{"compound": "β-Si3N4(0001) (NH2: 6.0 nm⁻², NH: 6.0 nm⁻²)", "system": "band of the antisymmetric Si-N stretch of NH bonded to two Si (mixed with the bend of NH bonded to two Si; one mode per cell) at the reacting site after the step N-H* + MoCl5 → N-MoCl4* + HCl, computational cell 1.5 nm² in area", "method": "rev-vdW-DF2", "remark": "the product may have lower forms", "mean internuclear distance r of the bonds taking part in the stretch [Å]": 1.718}
{"compound": "otherwise Cl-covered Si(001)-2×1", "system": "band of the symmetric As-Cl stretch of Cl bonded to As (one mode per cell) at the reacting site after the step AsCl3(g) → AsCl2* + Cl* (at the two atoms of one dimer (bare Si and bare Si)), 2.4 nm² cell", "method": "GGA-PBEsol", "remark": "the product may have lower forms", "mean internuclear distance r of the bonds taking part in the stretch [Å]": 2.183}
{"compound": "amorphous SiO2 slab bearing 4.1 OH per square nanometer of surface", "system": "band of the Si-H stretch of SiH bonded to two Cl and O (one mode per cell) at the reacting site after the step O-H* + SiHCl3 → O-SiHCl2* + HCl, computational cell 1.5 nm² in area", "method": "GGA-PBEsol", "remark": "one small patch, and a learned potential made the glass; the product may have lower forms", "mean internuclear distance r of the bonds taking part in the stretch [Å]": 1.478}
{"compound": "hydroxylated monoclinic HfO2(-111), with 2.3 terminal OH and 2.3 bridging OH per nm²", "system": "band of the antisymmetric C-H stretch of CH2 bonded to C and S (mixed with the antisymmetric C-H stretch of CH3 bonded to C; one mode per cell) at the reacting site after the step OH* + EtSH → SEt* + H2O, 1.3 nm² cell", "method": "r2SCAN+rVV10", "remark": "the product may have lower forms", "mean internuclear distance r of the bonds taking part in the stretch [Å]": 1.092, "longitudinal interatomic force constant (Cartesian IFC) of the bond [eV/Å²]": 30.4, "share of the assigned vibration in the band [%]": 71}
{"compound": "α-Al2O3(0001) (hydroxylated, bridging OH: 15.3 nm⁻²)", "system": "band of the antisymmetric Mo-F stretch of F bonded to Mo (mixed with the skeletal bend at Al bonded to six O; one mode per cell) at the reacting site after the step O-H* + O-MoF5* → (O)2MoF4* + HF (earlier: MoF6 binds at O-H and loses F as HF), computational cell 1.4 nm² in area", "method": "rev-vdW-DF2", "remark": "the product may have lower forms", "mean internuclear distance r of the bonds taking part in the stretch [Å]": 1.939}
{"compound": "AlN(10-10) fully covered with Al–NH2 and N–H groups (one adsorbate per top-layer Al or N)", "system": "band of the antisymmetric C-H stretch of CH3 bonded to N (the higher in wavenumber of 2 such; 3 modes per cell) at the reacting site after the step N-H* + Hf(NMe2)4 → N-Hf(NMe2)3* + HNMe2, computational cell 0.9 nm² in area", "method": "r2SCAN+rVV10", "remark": "the product may have lower forms", "mean internuclear distance r of the bonds taking part in the stretch [Å]": 1.097}